Computed values

We ran DFT-r2SCAN on Ta2AlCo5 in C222 (+2.4% uniaxial strain along [100]) and found that its mean atomic volume is 12.8 A^3/atom.
When GaAl5PAs5 in P3m1 is calculated with DFT-r2SCAN, the minimum optical phonon frequency ω_min at the Γ point (imaginary modes negative) is 45.02 cm⁻¹, the mean electronic dielectric constant ε∞ is 8.490 and the static refractive index n(0) averaged over directions is 2.914.
We ran DFT-HSE06 on wurtzite AlP (biaxial ε∥ = -0.8%, (0001) plane) and found that its computed smallest direct gap is 3.399 eV. Experimentally, unstrained AlP (phase not stated) has a smallest direct gap of 3.62 eV (77 K).
When Fe3Al2Si in P-3m1 is calculated with DFT-PBEsol, the magnetization M is 0.15 μB/atom.
When rock-salt PbTe in Fm-3m is calculated with r2SCAN+SOC (remark: doubtful: the gap is so narrow that the bands may be crossed or inverted), the computed smallest direct gap is 0.141 eV. Experiment gives it a smallest direct gap of 0.32 eV (rocksalt, 300 K).
When CuPdRhSc in Pmmm is calculated with rev-vdW-DF2, the computed bandgap energy is 0.00 eV.
We ran LDA (VWN) on BiZrSe in Immm and found that its mean density of states in a window of roughly ±0.2 eV centred on EF is 0.247 states/eV per atom.
When W2O2Cl3F3 in Pm is calculated with rVV10, the mean atomic volume is 20.2 A^3/atom.